First-principles data

Compound  Space group  Case  Method  Result
CdZnSnO4  #51  Cl incorporated on the O sublattice (Cl_O) (5-fold site), 6.25% Cl-doped  r²SCAN  cell parameter a 6.375 Å; lattice parameter b 3.303 Å; cell length c 8.909 Å; volume change per atom 3.686 %
Ti2Al  P63/mmc  (10-10) surface, 15.6 Å film  r²SCAN  surface energy σ 2.40 J m⁻²